First-principles data

In4GaSb5 (Imm2); PBE; ΔE_f -0.12 eV per atom
InZnPS (R3m, rhombohedral); PBEsol; ΔE_f -0.44 eV per atom
WSiC2 (P3m1), P3m1 order with 12% unlike pairs; PET-OMat-S (machine-learned potential); ΔE_f 0.17 eV per atom
Zr2HfSr3O9 (P4/mmm, tetragonal); PBE; ΔE_f -3.31 eV per atom
SnNiCuIn (F-43m, cubic); PBE; ΔE_f 0.43 eV per atom
GaCrHg4O7 (P63/mmc, hexagonal); PBE+U; ΔE_f -1.08 eV per atom
In3Hg2RhCe (P-4m2, tetragonal); PBE (remark: doubtful: it includes the strain energy of another functional's geometry); ΔE_f -0.32 eV per atom
HfLa2CaO6 (P21/c, monoclinic); PBEsol; ΔE_f -3.53 eV per atom
Ge8STe7 (Pmmm, orthorhombic); PBEsol; ΔE_f -0.09 eV per atom
Zn5S4Te (I-4m2, tetragonal); PET-OMat-S (machine-learned potential); ΔE_f -0.71 eV per atom
Ge3C (P3m1, trigonal); LDA (remark: doubtful: it includes the strain energy of another functional's geometry); ΔE_f 0.60 eV per atom
Ti3ZrN4 (Imma, orthorhombic); PBE; ΔE_f -1.91 eV per atom